When Ta₃Nb (space group Cmcm) (+1.12% [001]/[100] shear strain) is calculated with WC, the density of electronic states g(E) within roughly 0.2 eV on either side of the Fermi level is 1.346 states/eV per atom.